DFT results

adsorbate-free Co(0001), surface Co atom (bonded to 9 Co, and to C and Mo of the adsorbate; 0.1 Å above the adsorbate-free surface's top heavy atom; one of 3 alike) beside the adsorbed product of the step Mo(CO)6 → Mo(CO)5* + CO*, at a coverage of 1.19/nm² by PBEsol ΔSCF on r2SCAN+rVV10 geometries (remark: its lab check passed, but had no case like this; the product may have lower forms; about the mean of a spin-split line) -> ΔE_B(Co 2p3/2) relative to the substrate line -0.12 eV